We ran HSE06 on zirconium germanate (ZrGeO4) (I-4m2, No. 119) and found that its bulk modulus B0 is 194 GPa. Experimentally, ZrGeO4 (I41/a) has a bulk modulus of 238 GPa.

When B-tantalum(V) oxide (under uniaxial strain of +2.25% in the [100] direction) is calculated with r2SCAN, the strain energy per atom is 4.811 meV per atom and the applied uniaxial stress (σ > 0 for tension) is 5.871 GPa.

When Sn2PSe2 (R-3m, No. 166) (under uniaxial strain of -0.8% in the [11-20] direction) is calculated with r²SCAN+D3(BJ), the average strain perpendicular to the loading direction is 0.226 %.

We ran HSE06 on BaSr3Ce2O6 (C2, No. 5) and found that its magnetization M is 0.17 Bohr magnetons per atom.

We ran r2SCAN on SrLaNaSTe2 (Cmcm, No. 63) and found that its average electron effective mass is 0.53 m_0.

We ran AM05 on MgIrCuZn (Pmmm) and found that its DOS near EF (about ±0.2 eV) is 0.287 states/eV per atom and its mean Fermi velocity ⟨vF⟩ is 6.772 10⁵ m/s.

We ran PBEsol on Zn3STe2 (P3m1, No. 156) (under uniaxial strain of -0.5% in the [1-100] direction) (remark: doubtful: the gap is so narrow that the bands may be inverted) and found that its hole effective mass (harmonic mean over directions) is 0.229 m_0.

When Pb2MgSeTe2 (I4/mmm, No. 139) is calculated with r2SCAN, the cell volume per atom is 31.2 Å³/atom.